Q: What does r²SCAN give for Gd3Ag3SiGe2 (space group P-6)?
A: The ΔH_mix relative to GdAgSi (P-62m) and GdAgGe (P-62m) is 0.190 meV/atom, the Hill-averaged Poisson ratio is 0.251, the polycrystalline longitudinal elastic wave velocity vl is 4.309 km s⁻¹, the polycrystalline transverse sound velocity is 2.485 km s⁻¹ and the elastic Debye temperature θD is 298.2 K.